Relaxed structures from a DFT study of the gas-phase abstraction Ti(CH3)2Cp2 + O → Ti(CH2)(CH3)Cp2 + OH

They can include metastable forms and fragments. Learned potentials proposed many of the starting structures.

The products' complex (12 C, 16 H, 1 O and 1 Ti atoms, triplet), relaxed in ωB97X-D3(BJ):
30
pbc="F F F"
Ti 0.043 0.102 0.011
C -1.797 0.196 -0.979
H -1.983 0.025 -2.051
H -2.707 0.57 -0.48
H -2.448 -1.71 -0.548
C -0.699 -1.211 1.543
H 0.112 -1.47 2.247
H -1.091 -2.158 1.141
H -1.502 -0.731 2.123
C 1.068 -1.989 -0.462
H 0.883 -2.854 0.169
C 0.321 -1.62 -1.601
H -0.547 -2.15 -1.987
C 0.896 -0.435 -2.137
H 0.535 0.116 -3.005
C 1.999 -0.084 -1.333
H 2.649 0.777 -1.477
C 2.089 -1.024 -0.275
H 2.824 -1.02 0.53
C -0.612 2.393 0.169
H -1.361 2.806 -0.504
C -0.857 1.804 1.432
H -1.836 1.649 1.883
C 0.384 1.406 1.983
H 0.527 0.908 2.94
C 1.398 1.733 1.056
H 2.464 1.552 1.182
C 0.78 2.338 -0.074
H 1.285 2.711 -0.963
O -2.818 -2.63 -0.531

The reactants' complex (12 C, 16 H, 1 O and 1 Ti atoms, triplet), relaxed in ωB97X-D3(BJ):
30
pbc="F F F"
Ti -0.024 0.047 0.143
C -0.228 0.802 2.138
H 0.005 1.878 2.162
H 0.469 0.283 2.813
H -1.247 0.669 2.54
C 2.037 0.631 0.116
H 2.55 0.4 -0.834
H 2.586 0.118 0.921
H 2.12 1.717 0.28
C -1.699 1.733 -0.132
H -2.316 2.022 0.717
C -1.972 0.686 -1.041
H -2.855 0.051 -1.037
C -0.904 0.63 -1.977
H -0.828 -0.053 -2.821
C 0.022 1.645 -1.642
H 0.956 1.854 -2.16
C -0.464 2.316 -0.498
H 0.046 3.117 0.036
C -0.624 -1.917 1.37
H -1.166 -1.821 2.309
C 0.782 -1.936 1.222
H 1.51 -1.834 2.025
C 1.08 -2.054 -0.155
H 2.074 -2.083 -0.596
C -0.142 -2.091 -0.863
H -0.25 -2.193 -1.941
C -1.199 -2.006 0.083
H -2.264 -2.029 -0.14
O 1.945 -0.579 -3.04
